{"formula": "A-site-ordered perovskite GdMn4Cu3O12", "case": "neutral point defect Gd(Cu), 40-atom supercell, referenced to the pure elements", "xc": "PBEsol", "E_f [eV]": -5.46}
{"formula": "barium hydride nitride(11-20) surface", "sg": "P-3m1, trigonal", "case": "thickness t = 3.9 Å", "xc": "MS1", "theoretical Eg^dir [eV]": 0.849}
{"formula": "BaAg2Bi2(100) surface", "sg": "P4/nmm, tetragonal", "case": "thickness t = 4.9 Å", "xc": "optB88-vdW", "work function [eV]": 3.53}
{"formula": "In3PSb2", "sg": "P-3m1, trigonal", "xc": "PET-MAD-S 1.6 (machine-learned potential)", "bulk modulus [GPa]": 58}
{"formula": "ZrTaCoSi2(100) surface", "sg": "I-4m2, tetragonal", "case": "thickness t = 3.8 Å", "xc": "r2SCAN", "remark": "doubtful", "work function [eV]": 4.02}
{"formula": "Pt5Ag6", "sg": "C2/m", "xc": "PBEsol", "ΘD (elastic) [K]": 251.9}
{"formula": "Ti6Cu5Al", "sg": "P4mm, tetragonal", "case": "neutral point defect v(Cu) (site 1 of 5), 48 atoms per supercell", "xc": "LDA", "DOS within ~0.4 eV of EF [states/eV per atom]": 0.621}
{"formula": "ordered GaP0.8Sb0.2", "sg": "R3m, rhombohedral", "xc": "HSEsol", "theoretical max. energy gap near EF [eV]": 0.570, "theoretical E_gap (HOMO-LUMO) [eV]": 0.570}
{"formula": "Ca2Ni4ZnP3", "sg": "C222, orthorhombic", "xc": "optPBE-vdW", "DOS within ~0.4 eV of EF [states/eV per atom]": 0.539}
{"formula": "Pd8AuSn2", "sg": "Immm, orthorhombic", "case": "neutral point defect v(Pd) (next to 1 Au, 8 Pd and 3 Sn), 33-atom supercell, referenced to the pure elements", "xc": "PET-MAD-S 1.6 (machine-learned potential)", "E_f [eV]": 1.13}
{"formula": "CoNi3", "sg": "P-6m2, hexagonal", "xc": "PBEsol+DMFT", "theoretical energy gap [eV]": 0.00}
{"formula": "ordered Ga0.75Al0.25P0.5As0.5", "sg": "P-4m2, tetragonal", "case": "point defect Ge(As), substituted fraction x = 1/8", "xc": "LDA", "remark": "doubtful", "total magnetic moment per cell [Bohr magnetons]": 0.000, "max. atomic spin moment ms [Bohr magnetons]": 0.000}
{"formula": "Mn2ZnGa(110) surface", "sg": "Fm-3m, cubic", "case": "thickness t = 4.1 Å", "xc": "HSE06", "magnetic moment per atom [μ_B/atom]": 2.14}
{"formula": "K2YSbS4", "sg": "P2/m, monoclinic", "case": "neutral point defect Y(Sb), 32 atoms per supercell", "xc": "HSE06", "theoretical max. energy gap near EF [eV]": 2.659, "theoretical E_gap (HOMO-LUMO) [eV]": 2.659}
{"formula": "ε-gallium(II) selenide", "case": "point defect Mg(Se) (site 2 of 2), substituted fraction x = 1/16", "xc": "r2SCAN+rVV10", "remark": "doubtful", "substitution energy [eV]": 2.93}
{"formula": "HfCoNiIn(110) surface", "sg": "F-43m, cubic", "case": "thickness t = 4.4 Å", "xc": "HSE06", "theoretical energy gap [eV]": 0.00}